At the r2SCAN level, Hf3PtC (No. 63) shows a phonon mean free path at 50% cumulative lattice thermal conductivity at 300 K (BTE, r2SCAN) of 26.4 nm and a four-phonon (4ph) share of scattering among the phonons responsible for heat transport at 300 K from the Peierls–Boltzmann equation in r2SCAN of 7.7 %.
At the r2SCAN level, NaPdF3 (P-1) shows a phonon mean free path at 50% cumulative lattice thermal conductivity at 300 K (BTE, r2SCAN) of 12.7 nm, a four-phonon (4ph) share of scattering among the phonons responsible for heat transport at 300 K from the Peierls–Boltzmann equation in r2SCAN of 17.1 % and a lattice thermal conductivity enhancement on isotopic purification at 300 K (r2SCAN) of 0.11 %.
At the r2SCAN level, BaGe6N8 (Imm2) shows a phonon mean free path at 50% cumulative lattice thermal conductivity at 300 K (BTE, r2SCAN) of 81.9 nm, an average LTC at 300 K excluding isotope scattering, from r2SCAN Boltzmann transport calculations of 10.69 W m⁻¹ K⁻¹ and a four-phonon (4ph) share of scattering among the phonons responsible for heat transport at 300 K from the Peierls–Boltzmann equation in r2SCAN of 9.3 %.
According to r²SCAN+rVV10, ZrTeSe (No. 156) has a phonon mean free path at 50% cumulative lattice thermal conductivity at 300 K (BTE, r2SCAN) of 53.7 nm and a four-phonon (4ph) share of scattering among the phonons responsible for heat transport at 300 K from the Peierls–Boltzmann equation in r2SCAN of 5.3 %.
According to r²SCAN+rVV10, InSiSb (No. 44) has a phonon mean free path at 50% cumulative lattice thermal conductivity at 300 K (BTE, r2SCAN) of 118.3 nm and a four-phonon (4ph) share of scattering among the phonons responsible for heat transport at 300 K from the Peierls–Boltzmann equation in r2SCAN of 17.9 %.
According to r2SCAN, CeOs4B4 (No. 86) has a phonon mean free path at 50% cumulative lattice thermal conductivity at 300 K (BTE, r2SCAN) of 67.7 nm, a four-phonon (4ph) share of scattering among the phonons responsible for heat transport at 300 K from the Peierls–Boltzmann equation in r2SCAN of 3.9 % and a lattice thermal conductivity enhancement on isotopic purification at 300 K (r2SCAN) of 2.5 %.
According to r²SCAN+rVV10, Sr2MnAs2 (No. 72) has a phonon mean free path at 50% cumulative lattice thermal conductivity at 300 K (BTE, r2SCAN) of 24.5 nm and a four-phonon (4ph) share of scattering among the phonons responsible for heat transport at 300 K from the Peierls–Boltzmann equation in r2SCAN of 7.1 %.
At the r2SCAN level, ScNbO2(SeO3)2 (No. 14) shows a phonon mean free path at 50% cumulative lattice thermal conductivity at 300 K (BTE, r2SCAN) of 1.3 nm, an average LTC at 300 K excluding isotope scattering, from r2SCAN Boltzmann transport calculations of 0.95 W m⁻¹ K⁻¹, a four-phonon (4ph) share of scattering among the phonons responsible for heat transport at 300 K from the Peierls–Boltzmann equation in r2SCAN of 34.2 % and a highest principal lattice thermal conductivity (LTC) at 300 K from an r2SCAN phonon BTE calculation of 1.16 W m⁻¹ K⁻¹.